Computed values

## BaSrMn2O5 (P4/mmm), neutral O vacancy (site 1 of 2), 36-atom cell
DFT-r2SCAN results
remark: not the ground state
density of states within about 0.4 eV of the Fermi level: 0.169 states/eV per atom
spin polarisation near the Fermi level: 79.48 %
net spin moment of the cell: 32 μB
largest spin moment on one atom: 3.562 μB